Computed values

At the PBEsol level, V2TaNbO8 (Immm) (remark: doubtful: it includes the strain energy of another functional's geometry) shows an energy of mixing from VNbO4 and VTaO4 in the Cmmm structure of -0.410 meV/atom.